Simulation summary

## Pt5InGa (P4/mmm)
HSE results
remark: doubtful: it includes the strain energy of another functional's geometry
formation energy: -0.52 eV atom⁻¹

## monoclinic Al4S4TeSe (Cm, #8), -3% biaxial strain in the (100) plane
HSE06+D3(BJ) results
calculated band-gap energy: 1.01 eV

## trigonal Ta2WMo2C5 (P3m1, #156)
GGA-PBEsol results
remark: without LO-TO splitting
ω_max(Γ): 734 cm-1

## rhombohedral Hf2GaC (R-3m, #166), -0.75% uniaxial strain along [11-20]
r²SCAN results
lowest zone-center optical phonon frequency (negative if imaginary): 118.1 cm-1